Q: What does PBEsol on r2SCAN+rVV10 geometries give for a freestanding (100)-oriented antipolar Pbca HfO2 thin film with a thickness of 6 cation layers (indexed in a 10.0 × 5.2 × 5.0 Å basis, double-sided NH3 adsorption, 1 per side per 26 Å² cell) (remark: not checked against measurements; sensitive to the arrangement of H)?
A: The abs. face-to-face vacuum-level offset is 0.01 eV.